Simulation summary

* amorphous SiO2 with 4.1 F per nm², etch step (*O)SiF3 + CHF3(g) → *OCHF2 + SiF4(g) (CHF3 breaking the last Si-O back bond; once the site has reacted with 1 HF), at the Si that starts bonded to F at 1.56, F at 1.57, F at 1.57 and O at 1.61 Å, whose 1.61 Å bond breaks, 1.45 nm² cell: rev-vdW-DF2//r2SCAN+rVV10 (remark: not checked against measurements; one patch of a glass that a learned potential made; one site of one small amorphous model; the surface is metastable, as it has a lower form) E_ads of the reactant (negative if bound) -0.16 eV, reaction energy from separated reactants to separated products -0.07 eV, net energy change from separated reactants to separated products at the best site located -0.15 eV, relative energy of the adsorbed product state (separated reactants = 0) -0.23 eV, desorption energy of the gas-phase product 0.15 eV
* F/Si(110) at a coverage of one F on every top-layer Si atom, etch step (*Si)(*SiF)2SiF + MeOH(g) → (*Si)(*SiF)2Si(OCH3) + HF(g) (MeOH replacing F), cell area 1.25 nm²: HSE06-D3(BJ)//r2SCAN+rVV10 with a CCSD(T) cluster correction (remark: not checked against measurements) E_ads of the reactant (negative if bound) -0.46 eV, reaction energy from separated reactants to separated products 0.05 eV, relative energy of the adsorbed product state (separated reactants = 0) 0.23 eV, desorption energy of the gas-phase product -0.18 eV